{"formula": "wurtzite AlN", "sg": "P63mc", "case": "N on Al's site, charge -1, spin 1/2, about Cs symmetry, nucleus: Al with 4 N at 1.85 to 1.92 Å, 2.98 Å from the atom with the most spin, mean of 2 alike", "xc": "HSE06", "remark": "the isotropic part lacks core polarization", "²⁷Al principal hyperfine constant A_ii (smallest in magnitude) [MHz]": -2.90, "²⁷Al principal hyperfine constant A_ii (middle in magnitude) [MHz]": -4.68, "aluminum-27 A-tensor principal value with the largest magnitude [MHz]": -5.12}
{"formula": "sapphire (Al2O3)", "case": "hydrogen-carbon pair (H_{i}–C_{Al}), charge +1, spin 1/2, about C1 symmetry, nucleus: Al with 6 O at 1.82 to 2.22 Å, 3.23 Å from the atom with the most spin", "xc": "HSE06", "remark": "this charge is never the stable one; the isotropic part lacks core polarization", "²⁷Al principal hyperfine constant A_ii (smallest in magnitude) [MHz]": 11.1, "²⁷Al principal hyperfine constant A_ii (middle in magnitude) [MHz]": 11.2, "aluminum-27 A-tensor principal value with the largest magnitude [MHz]": 15.0}